Computed values

| formula | system | method | remark | reactive adsorption energy from the gas (negative if exothermic) [eV] |
|---|---|---|---|---|
| HCl adsorbed on bare NiSi(010), in the setting Pnma, whose b is the shortest axis | coverage 0.89 per nm², reacted: split into Cl (on Si) and H (on Si), 1 Cl-H bond opened | r2SCAN+rVV10 | not checked against measurements; the thin slab distorts; the surface is metastable, as it has a lower form; other products may be lower | -2.29 |